We ran r2SCAN meta-GGA on Ru₃PtAl₄ (R-3m) and found that its wavelength (dip in reflectance) is 690 nm and its reflectance (dip in reflectance) is 31 %.
We ran r2SCAN meta-GGA on SrPt2Al3 (C2/m) and found that its wavelength (dip in reflectance) is 400 nm and its reflectance (dip in reflectance) is 33 %.
We ran r2SCAN meta-GGA on Sc₂SnP (R-3m) and found that its wavelength (dip in reflectance) is 580 nm and its reflectance (dip in reflectance) is 43 %.
When Hf₃Pd₅ (P4/mmm) is calculated with r2SCAN meta-GGA, the wavelength (dip in reflectance) is 560 nm and the reflectance (dip in reflectance) is 35 %.
We ran r2SCAN meta-GGA on MgCuSi (P4/nmm) and found that its wavelength (dip in reflectance) is 550 nm and its reflectance (dip in reflectance) is 19 %.
We ran r2SCAN meta-GGA on Sc₃Ir₄Zn (R-3m) and found that its wavelength (dip in reflectance) is 400 nm and its reflectance (dip in reflectance) is 36 %.
We ran r2SCAN meta-GGA on TiMo7 (P4/mmm) and found that its wavelength (dip in reflectance) is 400 nm and its reflectance (dip in reflectance) is 55 %.
When La₂PdCuAs₂O₂ (P-4m2) is calculated with r2SCAN meta-GGA, the wavelength (dip in reflectance) is 740 nm and the reflectance (dip in reflectance) is 12 %.
We ran r2SCAN meta-GGA on Yb₂MnS₄ (Fd-3m) and found that its wavelength (dip in reflectance) is 580 nm and its reflectance (dip in reflectance) is 10 %.
We ran r2SCAN meta-GGA on CaPd₂GaGe (P4/nmm) and found that its wavelength (dip in reflectance) is 390 nm and its reflectance (dip in reflectance) is 32 %.
When LaAg2Bi2 (Cmcm) is calculated with r2SCAN+rVV10, the wavelength (dip in reflectance) is 510 nm and the reflectance (dip in reflectance) is 49 %.
When Ni₅PdAl₆ (Cmmm) is calculated with r2SCAN meta-GGA, the wavelength (dip in reflectance) is 610 nm and the reflectance (dip in reflectance) is 30 %.
When SrCaAg (I4mm) is calculated with r2SCAN meta-GGA, the wavelength (dip in reflectance) is 460 nm and the reflectance (dip in reflectance) is 47 %.
When Sr2Pt4InSn3 (P-4m2) is calculated with r2SCAN meta-GGA, the wavelength (dip in reflectance) is 650 nm and the reflectance (dip in reflectance) is 59 %.
When LaRhSn₅ (P4/mmm) is calculated with r2SCAN meta-GGA, the wavelength (dip in reflectance) is 440 nm and the reflectance (dip in reflectance) is 60 %.
We ran r2SCAN meta-GGA on ZrCu₃ (Fm-3m) and found that its wavelength (dip in reflectance) is 560 nm and its reflectance (dip in reflectance) is 34 %.